Calculated properties

When In₅LiSe₈ (space group F-43m, #216) (temperature: 300) is calculated with Boltzmann equation in PET-MAD, on a structure that the potential relaxed and DFT didn't, the isotropic average of the lattice thermal conductivity κl at room temperature from MLP-based BTE calculations is 2.14 W/m·K, the lattice thermal conductivity (LTC) along the highest-LTC direction, MLFF-based BTE, 300 K is 2.14 W/m·K, the κL along the lowest-κ direction at room temperature (MLIP, BTE) is 2.14 W/m·K, the κL anisotropy (max/min) at room temperature from the phonon BTE with an ML potential is 1.00, the mean phonon thermal conductivity κph at room temperature for isotopically pure material (Boltzmann transport, machine-learned force field) is 2.15 W/m·K and the average phonon broadening relative to mode frequency at room temperature from the BTE with a machine-learning force field is 3.20 %.

When Cu₃MnRb₆S₈Se₄Ta₂ (space group Fddd, #70) (temperature: 300) is calculated with Boltzmann equation in PET-OMat, on a structure that the potential relaxed and DFT didn't (remark: without scattering by spins), the isotropic average of the lattice thermal conductivity κl at room temperature from MLP-based BTE calculations is 0.35 W/m·K, the lattice thermal conductivity (LTC) along the highest-LTC direction, MLFF-based BTE, 300 K is 0.57 W/m·K, the κL along the lowest-κ direction at room temperature (MLIP, BTE) is 0.22 W/m·K, the κL anisotropy (max/min) at room temperature from the phonon BTE with an ML potential is 2.55, the mean phonon thermal conductivity κph at room temperature for isotopically pure material (Boltzmann transport, machine-learned force field) is 0.35 W/m·K and the aa component of the lattice thermal conductivity tensor at room temperature (phonon Boltzmann equation, ML interatomic potential) is 0.57 W/m·K.